Simulation summary

DFT-r2SCAN gives SrAuO₂ in #12 a formation energy of -1.69 eV/atom.
DFT-r2SCAN predicts that NaEuIrH₆ in #216 has a formation energy of -0.64 eV/atom.
DFT-r2SCAN predicts that Bi₂ZnB₂O₇ in #32 has a formation energy of -1.94 eV/atom.
DFT-r2SCAN gives Sr4Zn in Cmcm a formation energy of -0.08 eV/atom.